Computed values

We ran PBEsol on Si: silicon with 2 P added and 3 Si removed, in charge state +1, structure db95b4 and found that its energy from the start is -0.81 eV.
We ran PBEsol on HfO2: polar orthorhombic HfO2 with 3 Si and 1 H added, and 3 Hf removed, in charge state −1, structure bd13cf and found that its energy from the start is -1.78 eV.